Computed values

| formula | space group | case | theory | remark | maximum zone-center phonon frequency (no LO-TO splitting) [cm⁻¹] |
|---|---|---|---|---|---|
| CdB2O4 | Cccm | - | MACE-MPA-0 (machine-learned potential) | without LO-TO splitting | 1113 |
| CdHg₂Zn₂Te₅ (cadmium mercury zinc telluride) | R3m | - | MACE-MPA-0+D3(BJ) (machine-learned potential) | without LO-TO splitting | 180 |
| beta-brass (CuZn) | Pm-3m | - | PET-OMAD-S (machine-learned potential) | without LO-TO splitting | 205 |
| GaAlPAs | Pmm2 | -2% biaxial strain in the (001) plane | DFT-PBEsol | without LO-TO splitting | 431 |
| Cs2SiAsP | Ima2 | - | PET-OMAD-S (machine-learned potential) | without LO-TO splitting | 459 |
| C₁₄H₁₆Ag₂N₆O₈ | P1̄ | at 2 GPa | HSE06+D3(BJ) | without LO-TO splitting | 3270 |
| Mn2Zr2CSn2 | I4/mmm | - | DFT-PBEsol | without LO-TO splitting | 540 |
| Zr₂VMnGe₂ (zirconium vanadium manganese germanide) | P4̄m2 | - | MACE-MPA-0 (machine-learned potential) | without LO-TO splitting | 267 |
| intermetallic Ag₂Cu₄Pt | Imm2 | - | PET-OMAD-S (machine-learned potential) | without LO-TO splitting | 217 |
| Pb₂ZrSnO₆ (lead zirconium tin oxide) | Pmm2 | - | SevenNet-l3i5+D3(BJ) (machine-learned potential) | without LO-TO splitting | 740 |
| UFe3B2 | P6/mmm | +4.5% biaxial strain in the (0001) plane, other dimensions held | DFT-r2SCAN | without LO-TO splitting | 611 |
| SrTiN2O8 | C2/c | - | SevenNet-0+D3(BJ) (machine-learned potential) | without LO-TO splitting | 1088 |
| PtMn7 | P-6m2 | - | SevenNet-0 (machine-learned potential) | without LO-TO splitting | 346 |
| Hg₃Zn₅S₇Se | P3m1 | - | PET-MAD-S 1.6 (machine-learned potential) | without LO-TO splitting | 331 |
| Ca4N2HBr | R-3m | - | DFT-PBEsol | without LO-TO splitting | 796 |
| Sr₂In₆Si (strontium indium silicide) | P3̄m1 | - | DFT-PBEsol | without LO-TO splitting | 246 |